gas-phase dissociation CuCp(OH)⁺ → CuCp⁺ + OH
functional: ωB97M-V//ωB97X-D3(BJ)
remark: not checked against measurements
dissociation energy at 0 K: 2.11 eV

amorphous indium gallium zinc oxide with an atomic ratio of In:Ga:Zn = 2:2:1, In atom (bonded to 5 O at 2.02 to 2.30 Å), quenched, defect-free, sample ID 3
functional: HSE06 on r2SCAN geometries
remark: such values missed their lab check, which had only other elements; a learned potential made the glass
¹¹⁵In NQCC (C_Q): -259 MHz